DFT (r2SCAN) predicts that scandium(III) selenide [Fddd] has a r2SCAN-calculated ε_inf of 8.36.
DFT (r2SCAN) gives tin(II) oxalate [C2/c] a r2SCAN-calculated ε_inf of 3.38.
DFT (r2SCAN) predicts that AlSiCN [P3m1] has a r2SCAN-calculated ε_inf of 5.35.
DFT (r2SCAN) predicts that strontium tellurate [Pbcn] has a r2SCAN-calculated ε_inf of 3.13.